formula & symmetry & case & theory & remark & result \\
\hline
Bi2Te3-type In$_2$Te$_3$ & - & iodine atom occupying a tellurium lattice site (6-fold site), 1 in 21 & DFT-LDA & doubtful: it includes the strain energy of another functional's geometry & substitution energy -0.51 eV \\
Ag$_2$In & Pnma & (100)-oriented surface, 11.9 Å film & r2SCAN meta-GGA & - & work function 4.30 eV \\
BaSr$_4$Ta$_4$O$_{15}$ & P3m1 & - & HSE06 hybrid DFT & doubtful: the cell and its end members may not have kept one structure & energy of mixing from Ba5Ta4O15 and Sr5Ta4O15 in the P-3m1 structure -3.102 meV/atom \\
HfIrCoIn & F$\bar{4}$3m & (110)-oriented surface, 4.5 Å film & HSEsol & doubtful & work function 3.99 eV \\
VRh$_2$Ga & I4/mmm & (100)-oriented surface, 7.8 Å film & r2SCAN+D3(BJ)-ATM & - & calculated band gap 0.00 eV \\
AlGa5Si6P6 & Cm & - & PET-OMat-S (machine-learned potential) & - & bulk modulus 81 GPa \\
CaCu$_2$O$_4$ & Pmna & zinc atom occupying a copper lattice site, 1 in 8 & DFT (PBEsol) & doubtful & calculated widest gap near the Fermi level 0.351 eV \\
RaMgSbH & P3m1 & - & SCAN0 & - & calculated band gap 3.21 eV \\
La5Cu4Zn & P4/mmm & (110) surface, 10.2 Å film & HSE06 hybrid DFT & - & work function 2.83 eV \\
In2Ga3P5 & I-4m2 & neutral Ga vacancy (site 2 of 2), 30-atom cell & r2SCAN+rVV10 & doubtful: the moment doesn't fit the electron count, so bands are partly filled on this k-mesh & net spin moment of the cell 2.717 μB; largest spin moment on one atom 0.320 μB \\
Hf$_2$Mo$_3$Ge$_4$ & P2$_1$/c & (010)-oriented surface, 10.2 Å film & r2SCAN+D3(BJ) & - & surface energy 2.23 J/m² \\
InNbO4 & P2/c & Li substituting for In, 1 in 8 & AM05 & doubtful: it includes the strain energy of another functional's geometry & substitution energy 3.69 eV \\
W5Mo7 & C2/m & (100) surface, 6.7 Å film & r2SCAN meta-GGA & - & surface energy 3.34 J/m² \\
Sr$_4$RuGaO$_8$ & Cmmm & neutral oxygen vacancy (next to 1 Ga), 28-atom cell & DFT (PBEsol) & not the ground state & net spin moment of the cell 4 μB; largest spin moment on one atom 1.132 μB \\
Ta$_2$Mn & I4/mmm & - & MACE-MPA-0 (machine-learned potential) & - & bulk modulus 265 GPa \\
YNi$_2$Ga & - & (11$\bar{2}$0) slab, about 12 Å thick (on the ordered crystal's own axes) & MVS & - & density of states within about 0.2 eV of the Fermi level 0.692 states/eV per atom \\
Ca$_3$Ir$_2$Zn$_3$ & Cmcm & (001)-oriented surface, 22.2 Å film & DFT (PBEsol) & - & work function 3.86 eV \\
Fe7Ir & I4/mmm & - & MACE-MPA-0 (machine-learned potential) & - & bulk modulus 197 GPa \\
BaCa$_2$Mg$_2$In$_2$ & R$\bar{3}$m & lead atom occupying an indium lattice site, 1 in 8 & DFT (PBEsol) & - & substitution energy -0.50 eV \\
BaTiN2 & P4/nmm & neutral Ti vacancy, 32-atom cell & HSE06 hybrid DFT & - & calculated widest gap near the Fermi level 1.320 eV; calculated gap between filled and empty levels 0.000 eV; net spin moment of the cell 4 μB; largest spin moment on one atom 0.979 μB \\
HfGeO4 & P4/nbm & Y substituting for Hf, 1 in 8 & DFT (PBEsol) & - & net spin moment of the cell 0.989 μB; largest spin moment on one atom 0.036 μB \\
LaRh6Ge4 & P-6m2 & Si substituting for Ge (9-fold site), 25% Si & PBEsol+DMFT & - & largest lasting moment of a d shell in the paramagnet 0.048 μB; largest instantaneous moment of a d shell 1.192 μB \\
CsNiC2N2Cl & I4/mmm & neutral Cs vacancy, 28-atom cell & DFT (PBEsol) & - & net spin moment of the cell 3.001 μB; largest spin moment on one atom 1.219 μB \\
In$_7$As$_5$Sb$_2$ & Cm & neutral indium vacancy (site 4 of 7), 42-atom cell, from the pure elements & HSE06 hybrid DFT & doubtful: it includes the strain energy of another functional's geometry & formation energy 2.67 eV \\